First-principles data

Calculations on Hf4O2N3 (Cm) with DFT (r2SCAN) yield an O–neighbour distance averaged over the 4 closest atoms of 2.231 angstrom and a N–neighbour distance averaged over the 4 closest atoms of 2.189 angstrom.